DFT results

a monoclinic AlScY₂O₆(010) slab (P2₁/c, #14) (slab thickness = 11.1 Å) was studied in MACE-MPA-0 (machine-learned potential), where its surface energy equals 1.20 J/m².

monoclinic sodium hexafluoroscandate was studied in HISS, where its theoretical band gap equals 10.37 eV.

Bi substituting for Sn (site 1 of 2) in YRu4Sn6 (I-42m) (1 in 18) was studied in HSE06 hybrid DFT, where its density of states within about 0.4 eV of the Fermi level equals 0.406 states/eV per atom.

Within HSE06 hybrid DFT, a (100) surface slab of CoCdOS (thickness ≈ 11 Å, indices referred to the ordered cell) is found to have a theoretical band gap of 0.00 eV.